Mg adsorbed on free-standing single-layer 2H-WSe₂ by rev-vdW-DF2 (remark: not checked against measurements) => neutral formation energy referenced to hcp Mg 1.11 eV
an adatom of In on free-standing monolayer 2H-MoS2 by r2SCAN+rVV10 (remark: depends on the cell's size; a carrier spreads over the cell; not checked against measurements) => E_f(q = 0), referenced to bulk In 1.15 eV
N on S's site beside a vacancy of S across the layer in free-standing monolayer 2H-WS2 by rev-vdW-DF2 (remark: a lower bound, as the guest's own compounds aren't counted; not checked against measurements) => E^f(q = 0) at the W-rich limit, N chemical potential set by gaseous N₂ 1.73 eV, E^f(q = 0) at the S-rich limit, N chemical potential set by gaseous N₂ 4.22 eV